Calculated properties

A vanadium-on-Si substitution in tetragonal Ag2MgSiTe4 in I-42m, #121 was studied in r²SCAN+rVV10, against HSE06's band edges, where its donor transition level below the conduction band minimum equals 1.42 eV, its acceptor level position above Ev equals 0.71 eV, its deepest defect transition level, from the nearer of the VBM and CBM equals 0.71 eV, its peak emission energy Eem of the defect equals 0.62 eV and its classical energy barrier to non-radiative capture at the defect equals 0.93 eV.
The (132) surface of Sr2La2O5 in Cmcm was studied in DFT (r2SCAN), where its surface formation energy equals 0.8 J m⁻².
The (10-10) surface of Tm6CoBi2 in P-62m was studied in DFT (r2SCAN), where its WF equals 3.3 eV.
the orthorhombic Rh6AgGa5 (100) surface in Cmmm, #65 was studied in DFT (r2SCAN), where its surface formation energy equals 1.6 J m⁻².
Within derived from HSE06, and from the study of doping limits (r²SCAN+rVV10, against HSE06's band edges), cubic ordered Mg0.25Hg0.75Se in P-43m, #215 is found to have an energy difference between the n-type and p-type doping limits of 1.26 eV.
Within r²SCAN+rVV10, the (410) surface of MgCuAs in Pnma is found to have an ionization potential of 4.5 eV.
monoclinic CdZn7P8Se8S16 in C2, #5 was studied in r²SCAN+D4, where its bulk modulus B equals 31 GPa.
the tetragonal MnCo (110) surface in P4/mmm, #123 was studied in DFT (r2SCAN), where its WF equals 4.3 eV.
TiW15Rh48 in Fmm2 was studied in DFT (r2SCAN), where its net magnetization equals 0.0 μB/atom.
spinel magnesium thiochromite was studied in DFT (r2SCAN), where its density equals 3.23 g/cm³, its decomposition energy (negative if stable) equals -25 meV/atom and its cohesive energy (E_coh) equals 4.17 eV atom⁻¹.
monoclinic Sc2VTe4 in C2/m, #12 was studied in DFT (r2SCAN), where its formation enthalpy equals -1.2 eV atom⁻¹.
orthorhombic TmRuSi in Pnma, #62 was studied in DFT (r2SCAN) (remark: 4f moments left out), where its net magnetization equals 0.0 μB/atom.